DFT results

1. polar orthorhombic Pca2₁ HfO2 with an O vacancy at the 180° domain wall on (010), defect of charge +2 at the 3-coordinated O site (0.25, 0.75, 0.25) in paraelectric parent coordinates, one per 106 Å² of Pbca-like wall, tetragonal pattern inverted, polar layers unshifted, oxygen traversing the cation plane as the wall advances: LDA on r²SCAN+rVV10 geometries (remark: not checked against measurements; uncorrected for its images' field, which can attract the wall) Eb (wall step through the defect, easier direction) 1.453 eV, energy barrier for the domain wall to step through the defect in the harder direction 1.549 eV, Ea for domain-wall motion past the defect (overall, easy direction) 1.871 eV, Ea for domain-wall motion past the defect (overall, hard direction) 1.871 eV
2. Hf in place of Zr at the head-to-tail 90° domain wall on (011) in polar orthorhombic (Pca21) Hf0.5Zr0.5O2, a twin that exchanges b and c, by the operation (a,c,b), cations ordered in planes that alternate along a, charge 0, defect at (0.5, 0.5, 0) of the non-polar parent's cell, one defect per 75 Å² of wall, wall moving with oxygen staying in its cation tetrahedron: HSE06 on r²SCAN+rVV10 geometries (remark: not checked against measurements) Eb (wall step through the defect, easier direction) 0.025 eV, energy barrier for the domain wall to step through the defect in the harder direction 0.061 eV, Ea for domain-wall motion past the defect (overall, easy direction) 0.069 eV, Ea for domain-wall motion past the defect (overall, hard direction) 0.070 eV, total barrier to moving the same area of domain wall with no defect present 0.041 eV
3. F in place of O at the 180° domain wall on (11-20) in R3c LiNbO3, the Y wall, charge +1, defect at (0.25, 0.625, 0.875) of the non-polar parent's rhombohedral cell, one defect per 82 Å² of wall: r²SCAN+rVV10 (remark: not checked against measurements; uncorrected for its images' field, which can attract the wall) Eb (wall step through the defect, easier direction) 0.099 eV, energy barrier for the domain wall to step through the defect in the harder direction 0.236 eV, Ea for domain-wall motion past the defect (overall, easy direction) 0.267 eV, Ea for domain-wall motion past the defect (overall, hard direction) 0.286 eV
4. Si in place of Al paired with C in place of N at the 180° domain wall on (21-30) in wurtzite AlN, an IDB* with a kink every 2½ cells, whose step moves those kinks, charge 0, defect at (0.333, 0.667, 0) and (0.333, 0.667, -0.5) of the non-polar parent's cell, one defect per 82 Å² of wall: HSE06 on r²SCAN+rVV10 geometries (remark: not checked against measurements) Eb (wall step through the defect, easier direction) 0.508 eV, energy barrier for the domain wall to step through the defect in the harder direction 1.221 eV, Ea for domain-wall motion past the defect (overall, easy direction) 1.195 eV, Ea for domain-wall motion past the defect (overall, hard direction) 2.008 eV, total barrier to moving the same area of domain wall with no defect present 1.011 eV
5. wurtzite GaN with a gallium vacancy at a 180° domain wall on the (21-30) plane, IDB* inversion domain boundary, kinks every 2½ unit cells, wall step by motion of these kinks, defect charge -3, 1 defect per 87 Å² of wall: LDA on r²SCAN+rVV10 geometries (remark: not checked against measurements; uncorrected for its images' field, which can attract the wall) Eb (wall step through the defect, easier direction) 0.354 eV, energy barrier for the domain wall to step through the defect in the harder direction 0.356 eV, Ea for domain-wall motion past the defect (overall, easy direction) 1.754 eV, Ea for domain-wall motion past the defect (overall, hard direction) 1.943 eV
6. Sc replacing Al at the 180° (21-30) DW in wurtzite-phase AlN, IDB* inversion domain boundary, kinks every 2½ unit cells, wall step by motion of these kinks, defect charge 0, 1 defect per 82 Å² of wall: r²SCAN on r²SCAN+rVV10 geometries (remark: not checked against measurements) Eb (wall step through the defect, easier direction) 0.853 eV, energy barrier for the domain wall to step through the defect in the harder direction 0.864 eV, Ea for domain-wall motion past the defect (overall, easy direction) 1.118 eV, Ea for domain-wall motion past the defect (overall, hard direction) 1.173 eV, total barrier to moving the same area of domain wall with no defect present 1.027 eV
7. Sr_Zr at the 180° domain wall on (010) in polar orthorhombic ZrO2 (space group Pca2_1), Pbca-like wall, tetragonal mode reversed, polar layers in registry, charge state -2, defect at (0, 0, 0) in the nonpolar parent cell, one defect per 54 Å² of wall, wall motion with O passing through the cation plane: r²SCAN on r²SCAN+rVV10 geometries (remark: not checked against measurements; uncorrected for its images' field, which can attract the wall) Eb (wall step through the defect, easier direction) 0.714 eV, energy barrier for the domain wall to step through the defect in the harder direction 0.782 eV, Ea for domain-wall motion past the defect (overall, easy direction) 0.800 eV, Ea for domain-wall motion past the defect (overall, hard direction) 0.880 eV
8. Hf replacing Al at the 180° (21-30) DW in wurtzite-phase AlN, +2% biaxial basal-plane strain, IDB* whose step shifts kinks spaced 2½ cells apart, defect in charge state +1, 82 Å² of boundary per defect: HSE06 on r²SCAN+rVV10 geometries (remark: not checked against measurements; uncorrected for its images' field, which can attract the wall) Eb (wall step through the defect, easier direction) 0.569 eV, energy barrier for the domain wall to step through the defect in the harder direction 0.576 eV, Ea for domain-wall motion past the defect (overall, easy direction) 0.944 eV, Ea for domain-wall motion past the defect (overall, hard direction) 0.953 eV